Calculated properties

When α-PbO2-type SnO2 (space group Pbcn) (-2.4% uniaxial strain along [001]) is calculated with r2SCAN, the strong-absorption onset (α = 10 μm⁻¹) is 4.204 eV, the reflectance at 589 nm is 12.33 %, the n at 589 nm is 2.082, the extinction coefficient k at 589 nm is 0.004, the n at 193 nm is 2.236 and the extinction coefficient k at 193 nm is 0.528. Measurements on unstrained SnO2 (P42/mnm) find a refractive index of 2.1.
When O4 Sc1 Ta1 (space group Cmmm) (ε_[010] = -2%, uniaxial) is calculated with rSCAN, the elastic strain energy is 5.186 meV/atom and the applied uniaxial stress (σ > 0 for tension) is -6.689 GPa.
We ran MS0 on Br4 H2 Lu1 Sc1 (space group P-6) (remark: doubtful: it includes the strain energy of another functional's geometry) and found that its ΔH_f is -1.6 eV per atom.
We ran HSE06 on Ca1 Cl4 K2 (space group I4/mmm) and found that its ρ is 1.889 g/cm^3, its average nearest-neighbour interatomic distance is 2.784 Å, its cell parameter a is 5.345 Å, its lattice parameter c is 16.01 Å and its avg. NN distance at the Cl site (2 neighbors) is 2.770 Å.